Within HISS, HPN2 (space group P2_12_12_1, orthorhombic) is found to have a calculated band gap of 7.08 eV. Within r²SCAN, the MgYAl(10-10) surface (space group P-62m, hexagonal) (6.3 Å film) is found to have a mean distance to the nearest neighbour of 2.876 Å, a distance between the film's outermost nuclei of 4.880 Å and a shortest distance between two atoms of 2.800 Å. A neutral missing S atom in Be2Zn4SSe5 (space group P3m1, trigonal) (48-atom cell, from the pure elements) was studied in r2SCAN+rVV10, where its defect formation energy equals 4.47 eV. Fe3Co2Ni3B4 (space group Cm, monoclinic) was studied in MACE-MPA-0 (machine-learned potential), where its volume equals 8.8 Å³/atom.